DFT results

DFT (PBEsol) gives the (111) surface of Zr3Al (space group Pm-3m) (7.6 Å film) a D(E) averaged from about 0.2 eV below to about 0.2 eV above EF of 1.796 states/eV per atom.
DFT (PBE) predicts that a (110)-oriented surface of AlCo2Ta (space group P4/mmm) (9.8-Å-thick slab) has a D(E) averaged from about 0.2 eV below to about 0.2 eV above EF of 0.914 states/eV per atom.
r2SCAN+SOC predicts that the (100) surface of Na2Au (space group I4/mcm) (14.8 Å film) (remark: doubtful) has a D(E) averaged from about 0.2 eV below to about 0.2 eV above EF of 0.309 states/eV per atom.
r2SCAN+rVV10 gives a (101)-oriented surface of Ru5NbTi4 (space group P4/m) (11.2-Å-thick slab) a D(E) averaged from about 0.2 eV below to about 0.2 eV above EF of 0.617 states/eV per atom.
r2SCAN meta-GGA predicts that V2CAs MAX phase has a D(E) averaged from about 0.2 eV below to about 0.2 eV above EF of 0.553 states/eV per atom.
DFT (PBE) gives a (110)-oriented surface of AuNiMn2 (space group P4/mmm) (6.3-Å-thick slab) a D(E) averaged from about 0.2 eV below to about 0.2 eV above EF of 0.648 states/eV per atom and a maximum atom-resolved spin moment of 3.935 Bohr magnetons.
PBE+D3(BJ) gives a two-dimensional crystal of W2NbS4Se2 (space group Cm) (layer count 2) a D(E) averaged from about 0.2 eV below to about 0.2 eV above EF of 0.401 states/eV per atom.
DFT (PBEsol) gives the (11-20) surface of ScHfSi (space group P63/mmc) (4.7 Å film) a D(E) averaged from about 0.2 eV below to about 0.2 eV above EF of 1.240 states/eV per atom.
r2SCAN meta-GGA predicts that a (100)-oriented surface of Al2NiCo (space group P21) (9.1-Å-thick slab) has a D(E) averaged from about 0.2 eV below to about 0.2 eV above EF of 0.531 states/eV per atom.
DFT (PBEsol) predicts that NiPtK4 (space group R-3m) (remark: doubtful) has a D(E) averaged from about 0.2 eV below to about 0.2 eV above EF of 0.665 states/eV per atom.
r2SCAN+SOC gives Pb4InTe5 (space group I4/mmm) a D(E) averaged from about 0.2 eV below to about 0.2 eV above EF of 0.195 states/eV per atom.
PBE+D2 predicts that a (111)-oriented surface of body-centered cubic elemental potassium (12.2-Å-thick slab) has a D(E) averaged from about 0.2 eV below to about 0.2 eV above EF of 0.767 states/eV per atom.
DFT-LDA predicts that a (11-20) slab of aluminium diboride (≈8 Å thick, Al → Mn substitution at the outermost Al sites) has a D(E) averaged from about 0.2 eV below to about 0.2 eV above EF of 0.351 states/eV per atom, a degree of spin polarisation around EF of -9.40 % and a maximum atom-resolved spin moment of 2.033 Bohr magnetons.
MS2 gives a (11-20)-oriented surface of ordered InP0.5As0.5 (space group R-3m) (3.9-Å-thick slab) a D(E) averaged from about 0.2 eV below to about 0.2 eV above EF of 0.255 states/eV per atom.
DFT (PBE) gives a (010)-oriented surface of NiIrSi2 (space group Pmc21) (11.9-Å-thick slab) a D(E) averaged from about 0.2 eV below to about 0.2 eV above EF of 0.351 states/eV per atom.
RPBE gives a (110)-oriented surface of L10 FeNi (3.5-Å-thick slab) a D(E) averaged from about 0.2 eV below to about 0.2 eV above EF of 0.954 states/eV per atom, a degree of spin polarisation around EF of -68.20 % and a maximum atom-resolved spin moment of 2.985 Bohr magnetons.
DFT-LDA predicts that a (110)-oriented surface of face-centered cubic actinium (11.7-Å-thick slab) (remark: doubtful) has a D(E) averaged from about 0.2 eV below to about 0.2 eV above EF of 1.772 states/eV per atom.
AM05 predicts that the (001) surface of bcc Fe (space group Im-3m) (7.0 Å film) has a D(E) averaged from about 0.2 eV below to about 0.2 eV above EF of 1.190 states/eV per atom, a degree of spin polarisation around EF of -33.94 % and a maximum atom-resolved spin moment of 3.072 Bohr magnetons.
DFT (PBE) predicts that the (100) surface of LaAu2Si2 (space group I4/mmm) (6.6 Å film) has a D(E) averaged from about 0.2 eV below to about 0.2 eV above EF of 0.520 states/eV per atom.
rev-vdW-DF2 gives Sn5Sb (space group Cm) a D(E) averaged from about 0.2 eV below to about 0.2 eV above EF of 0.506 states/eV per atom.
DFT (PBE) gives a (001)-oriented surface of NbTi2N3 (space group Immm) (18.2-Å-thick slab) a D(E) averaged from about 0.2 eV below to about 0.2 eV above EF of 0.426 states/eV per atom.
DFT (PBE) predicts that NiMoSi (space group F-43m) has a D(E) averaged from about 0.2 eV below to about 0.2 eV above EF of 0.896 states/eV per atom, a mean magnitude of the group velocity on the Fermi surface of 1.964 10⁵ m/s, a degree of spin polarisation around EF of 25.35 % and a maximum atom-resolved spin moment of 0.897 Bohr magnetons.
DFT-LDA gives a (100) film of Li2VO2F (about 9 Å thick (on the ordered crystal's own axes), with Mn for the outermost V) a D(E) averaged from about 0.2 eV below to about 0.2 eV above EF of 0.313 states/eV per atom, a degree of spin polarisation around EF of -2.42 % and a maximum atom-resolved spin moment of 3.270 Bohr magnetons.
DFT (PBEsol) predicts that ordered CoGe0.4Si0.6 (space group P4/mmm) has a D(E) averaged from about 0.2 eV below to about 0.2 eV above EF of 0.626 states/eV per atom, a degree of spin polarisation around EF of -25.58 % and a maximum atom-resolved spin moment of 0.560 Bohr magnetons.
r2SCAN meta-GGA gives a (11-20)-oriented surface of Hf4CN3 (space group R-3m) (4.8-Å-thick slab) a D(E) averaged from about 0.2 eV below to about 0.2 eV above EF of 0.491 states/eV per atom.
DFT (PBE) gives a (100)-oriented surface of NiTiSi (space group P4/nmm) (3.6-Å-thick slab) a D(E) averaged from about 0.2 eV below to about 0.2 eV above EF of 1.235 states/eV per atom.
r2SCAN meta-GGA predicts that a (110)-oriented surface of bcc elemental tantalum (9.3-Å-thick slab) has a D(E) averaged from about 0.2 eV below to about 0.2 eV above EF of 1.192 states/eV per atom.
PBEsol+D3(BJ) predicts that a (100)-oriented surface of ZnCu6 (space group C2/m) (10.3-Å-thick slab) (remark: doubtful) has a D(E) averaged from about 0.2 eV below to about 0.2 eV above EF of 0.252 states/eV per atom.
DFT (PBE) gives a (010)-oriented surface of NbTaAsP (space group Imm2) (5.1-Å-thick slab) a D(E) averaged from about 0.2 eV below to about 0.2 eV above EF of 0.921 states/eV per atom.
DFT (PBE) gives GaLiNaH2 (space group I4mm) (remark: doubtful) a D(E) averaged from about 0.2 eV below to about 0.2 eV above EF of 0.096 states/eV per atom.
DFT-LDA predicts that WNbO4 (space group Cmmm) has a D(E) averaged from about 0.2 eV below to about 0.2 eV above EF of 0.462 states/eV per atom, a Hill-averaged shear modulus GH of 126.3 GPa and a polycrystalline Young's modulus (Hill) of 331.8 GPa.
PW91 predicts that a (001)-oriented surface of bcc molybdenum (4.7-Å-thick slab) has a D(E) averaged from about 0.2 eV below to about 0.2 eV above EF of 2.227 states/eV per atom.